Simulation summary

cubic Cu1 O4 Zn3 in Pm-3m, #221 by RPA@r²SCAN (remark: doubtful: the cell and its end members may not have kept one structure) -> ΔH_mix relative to ZnO (Fm-3m) and CuO (Fm-3m) 13.82 meV/atom